Computed values

- K3BiO3 (P2_13): PBEsol E_form -1.42 eV per atom